Calculated properties

Al atom at the [1-100]-axis symmetric tilt grain boundary on the (11-21) plane of hcp Ru, one solute atom per 0.84 nm² by RPBE (remark: only its sign in r2SCAN was checked against measurements) → Rice-Wang change in the work of separation per solute atom (negative if embrittling) (solute at its most stable site on either fracture surface) -0.68 eV
O2_i molecule in a-In-Ga-Zn-O at an In:Ga:Zn atomic ratio of 1:1:4, at a site beside a void where it rests at charge 0 as a triplet O2 molecule, with O bonded to no metal, and O bonded to no metal, Fermi level at the conduction band minimum, against O2 gas by DFT-r2SCAN (remark: a learned potential made the glass; not checked against measurements, and a related check on crystals missed; without dispersion; one site in one model) → formation energy (charge 0) 0.08 eV, formation energy (charge -1) -0.46 eV
Ge–Ag pair (neutral atoms, isolated), lowest electronic state found, head-on collision, by centre-of-mass energy by scalar-relativistic r²SCAN (remark: not checked against measurements) → distance of closest approach (at 1 eV) 1.858 Å, distance of closest approach (at 3 eV) 1.758 Å, distance of closest approach (at 10 eV) 1.576 Å, distance of closest approach (at 30 eV) 1.359 Å, distance of closest approach (at 100 eV) 1.109 Å, distance of closest approach (at 300 eV) 0.877 Å
H-terminated Si(110) except at the reaction site, reaction Al(CH3)3(g) → Al(CH3)2* + CH3* (dissociative adsorption) at two bonded surface atoms (bare Si and bare Si), 1.25 nm² cell by r²SCAN+rVV10 (remark: not checked against measurements) → adsorption energy before reaction (negative if bound) -0.81 eV, reaction energy (from the separated reactants to the product) -2.67 eV
the gas-phase ion-pair formation e⁻ + Zn(OSiMe3)2 → Zn(OSiMe3)⁺ (rearranged) + OSiMe3⁻ + e⁻ by B2GP-PLYP-D3(BJ)//ωB97X-D3(BJ) (remark: not checked against measurements) → thermochemical threshold energy at 0 K 7.60 eV
I/C49-TiSi2(021) (atomic adlayer, Si-terminated substrate, a < c < b), 1.36 nm² cell by RPBE//rev-vdW-DF2 (remark: not checked against measurements) → mean formation energy per adsorbate (6.6 per nm², against I2(g)) -0.90 eV, mean formation energy per adsorbate (7.4 per nm², against I2(g)) -0.80 eV
fcc Cu Σ5 (210)[001] symmetric tilt grain boundary with S segregant, 1.17 solute atoms per nm² by DFT-r2SCAN (remark: this method missed its lab check) → segregation energy from its most stable site in bulk Cu (negative if bound) (most stable site) -1.16 eV
Al2Pt (Fm-3m), interstitial fluorine (F_i) diffusion, at the highest saddle for diffusion in three dimensions, F next to 3 Al by DFT-r2SCAN (remark: rough, from a coarse k-mesh) → relaxation volume 6.1 Å³